Calculated properties

crystal, symmetry, system, functional, result
MnGe3O8, Cmmm, temperature: 300, Boltzmann equation in r2SCAN, "mean relative spectral width of the phonon modes at room temperature from Boltzmann transport theory at the r²SCAN level 0.84 %; Wigner coherence term as a fraction of the total lattice thermal conductivity at room temperature (r2SCAN, Boltzmann transport) 1.30 %"
ZnBi2O6, "P42/mnm, no. 136", "temperature: 300, grain: 50", Boltzmann equation in r2SCAN, "mean relative spectral width of the phonon modes at room temperature from Boltzmann transport theory at the r²SCAN level 1.84 %; Wigner coherence term as a fraction of the total lattice thermal conductivity at room temperature (r2SCAN, Boltzmann transport) 4.41 %"
Ga3Sc2La3O12, "Ia-3d, no. 230", temperature: 300, Boltzmann equation in r2SCAN, mean relative spectral width of the phonon modes at room temperature from Boltzmann transport theory at the r²SCAN level 1.49 %
Cs5SiBiAs2, "P21/m, no. 11", temperature: 300, Boltzmann equation in r2SCAN, mean relative spectral width of the phonon modes at room temperature from Boltzmann transport theory at the r²SCAN level 11.17 %
PbMnVO5, Pbam, temperature: 300, Boltzmann equation in r2SCAN, "mean relative spectral width of the phonon modes at room temperature from Boltzmann transport theory at the r²SCAN level 3.99 %; Wigner coherence term as a fraction of the total lattice thermal conductivity at room temperature (r2SCAN, Boltzmann transport) 26.25 %"
In5Tl6AuRb2Cs6, "R-3c, no. 167", temperature: 300, Boltzmann equation in r2SCAN+rVV10, mean relative spectral width of the phonon modes at room temperature from Boltzmann transport theory at the r²SCAN level 9.92 %
K3NaMg2Ge2O8, Pca21, temperature: 300, Boltzmann equation in r2SCAN+rVV10, mean relative spectral width of the phonon modes at room temperature from Boltzmann transport theory at the r²SCAN level 8.10 %
AlRu4TaTiSi, "P4/mmm, no. 123", temperature: 300, Boltzmann equation in r2SCAN, "mean relative spectral width of the phonon modes at room temperature from Boltzmann transport theory at the r²SCAN level 0.40 %; Wigner coherence term as a fraction of the total lattice thermal conductivity at room temperature (r2SCAN, Boltzmann transport) 0.71 %"
MnY2O5, "C2/m, no. 12", temperature: 300, Boltzmann equation in r2SCAN, "mean relative spectral width of the phonon modes at room temperature from Boltzmann transport theory at the r²SCAN level 0.96 %; Wigner coherence term as a fraction of the total lattice thermal conductivity at room temperature (r2SCAN, Boltzmann transport) 2.29 %"
LiK2AsO4, "P21/c, no. 14", temperature: 300, Boltzmann equation in r2SCAN, mean relative spectral width of the phonon modes at room temperature from Boltzmann transport theory at the r²SCAN level 12.70 %
NbF4, "I4/mmm, no. 139", temperature: 300, Boltzmann equation in r2SCAN+rVV10, "mean relative spectral width of the phonon modes at room temperature from Boltzmann transport theory at the r²SCAN level 5.35 %; Wigner coherence term as a fraction of the total lattice thermal conductivity at room temperature (r2SCAN, Boltzmann transport) 12.04 %"
VNa5S4, "P21/m, no. 11", temperature: 300, Boltzmann equation in r2SCAN, mean relative spectral width of the phonon modes at room temperature from Boltzmann transport theory at the r²SCAN level 9.32 %
YTaRu4Sn2, I41/amd, temperature: 300, Boltzmann equation in r2SCAN, mean relative spectral width of the phonon modes at room temperature from Boltzmann transport theory at the r²SCAN level 0.35 %
SrTeO3, "Pnnm, no. 58", temperature: 300, Boltzmann equation in r2SCAN, "mean relative spectral width of the phonon modes at room temperature from Boltzmann transport theory at the r²SCAN level 7.20 %; Wigner coherence term as a fraction of the total lattice thermal conductivity at room temperature (r2SCAN, Boltzmann transport) 71.50 %"
TaP, I41md, temperature: 300, Boltzmann equation in r2SCAN, "mean relative spectral width of the phonon modes at room temperature from Boltzmann transport theory at the r²SCAN level 0.14 %; Wigner coherence term as a fraction of the total lattice thermal conductivity at room temperature (r2SCAN, Boltzmann transport) 0.17 %"
Cu3AsS3, "R3c, no. 161", temperature: 300, Boltzmann equation in r2SCAN+rVV10, mean relative spectral width of the phonon modes at room temperature from Boltzmann transport theory at the r²SCAN level 8.46 %